Calculated properties

Rb2Ag3Cl5 (C2/m, No. 12)
functional: r2SCAN+rVV10
conduction-band density-of-states effective mass: 0.45 m_0
effective density of states in the conduction band at 300 K: 7.7e+18 per cm³
spacing of the two lowest CBs: 1.87 eV
effective mass of a hole (m*h): 2.5 m_0
valence-band density-of-states effective mass: 7.8 m_0
300 K effective density of valence-band states NV: 5.4e+20 per cm³

C5H8Cu2N4 (Pna21)
functional: r2SCAN+rVV10
conduction-band density-of-states effective mass: 0.97 m_0
effective density of states in the conduction band at 300 K: 2.4e+19 per cm³
spacing of the two lowest CBs: 0.16 eV
effective mass of a hole (m*h): 4.5 m_0
valence-band density-of-states effective mass: 6.8 m_0
300 K effective density of valence-band states NV: 4.4e+20 per cm³

Ce3As2N2 (C2/m, No. 12)
functional: DFT-r2SCAN
conduction-band density-of-states effective mass: 10 m_0
effective density of states in the conduction band at 300 K: 8.3e+20 per cm³
spacing of the two lowest CBs: 0.00 eV
effective mass of a hole (m*h): 1.2 m_0
valence-band density-of-states effective mass: 2.3 m_0
300 K effective density of valence-band states NV: 8.7e+19 per cm³

Na2PtS3 (C2/m)
functional: DFT-r2SCAN
conduction-band density-of-states effective mass: 1.6 m_0
effective density of states in the conduction band at 300 K: 5.1e+19 per cm³
spacing of the two lowest CBs: 0.16 eV
effective mass of a hole (m*h): 4.8 m_0
valence-band density-of-states effective mass: 7.1 m_0
300 K effective density of valence-band states NV: 4.8e+20 per cm³

FrLa(SeO4)2 (P-3)
functional: DFT-r2SCAN
conduction-band density-of-states effective mass: 0.68 m_0
effective density of states in the conduction band at 300 K: 1.4e+19 per cm³
spacing of the two lowest CBs: 0.61 eV
effective mass of a hole (m*h): 5.6 m_0
valence-band density-of-states effective mass: 9.0 m_0
300 K effective density of valence-band states NV: 6.7e+20 per cm³

Cs2AgVSe4 (Fddd)
functional: r2SCAN+rVV10
conduction-band density-of-states effective mass: 6.9 m_0
effective density of states in the conduction band at 300 K: 4.5e+20 per cm³
spacing of the two lowest CBs: 0.00 eV
effective mass of a hole (m*h): 1.5 m_0
valence-band density-of-states effective mass: 3.3 m_0
300 K effective density of valence-band states NV: 1.5e+20 per cm³

Ca2AlNbO6 (I4/m)
functional: DFT-r2SCAN
conduction-band density-of-states effective mass: 3.9 m_0
effective density of states in the conduction band at 300 K: 1.9e+20 per cm³
spacing of the two lowest CBs: 0.00 eV
effective mass of a hole (m*h): 2.0 m_0
valence-band density-of-states effective mass: 7.5 m_0
300 K effective density of valence-band states NV: 5.1e+20 per cm³

C11H9ClCuN9 (P21/m, No. 11)
functional: r2SCAN+rVV10
conduction-band density-of-states effective mass: 6.2 m_0
effective density of states in the conduction band at 300 K: 3.9e+20 per cm³
energy offset of the next same-spin conduction band: 0.00 eV
effective mass of a hole (m*h): 12 m_0
valence-band density-of-states effective mass: 7.7 m_0
300 K effective density of valence-band states NV: 5.3e+20 per cm³